Formula & Symmetry & Case & Method & Result \\
\hline
SrPdNiGa5 & Imm2 & (010) surface, 17.8 Å film & r²SCAN & E_surf 1.11 J/m^2 \\
Mn2Ga5 intermetallic & - & (100) thin film, ~9 Å thick, outermost Ga replaced by Al & r²SCAN & computed energy band gap 0.00 eV \\
manganese iron zirconium silicide (MnFeZrSi2) & I-4m2 & - & TM & mean density of states in a window of roughly ±0.4 eV centred on EF 0.602 states/eV per atom; spin polarization near the Fermi level -18.18 %; maximum local spin moment 2.415 Bohr magnetons \\
CaIr4Zn8 intermetallic & I4/mmm & neutral zinc vacancy (next to 4 Ir and 6 Zn), 26 atoms/cell & r²SCAN+SOC & mean density of states in a window of roughly ±0.4 eV centred on EF 0.403 states/eV per atom \\
V4Pd intermetallic & Fmmm & - & r²SCAN & formation energy from the elements -0.10 eV atom⁻¹ \\
thortveitite-type Sc2Ge2O7 & C2/m & W substituting for Ge, 1 in 6 & r²SCAN & net spin magnetization integrated over the cell 2 Bohr magnetons \\
IrPd2Zn5 intermetallic & I4/mmm & - & r²SCAN & mean density of states in a window of roughly ±0.4 eV centred on EF 0.279 states/eV per atom \\
titanium sulfide (Ti5S4) & I4/m & - & PET-OMAD-S (machine-learned potential) & GH 60.29 GPa; modulus of elasticity (Hill average) 150.6 GPa; single-crystal elastic constant C11 165.4 GPa; single-crystal elastic constant C12 85.20 GPa; single-crystal elastic constant C13 50.77 GPa; single-crystal elastic constant C33 196.2 GPa \\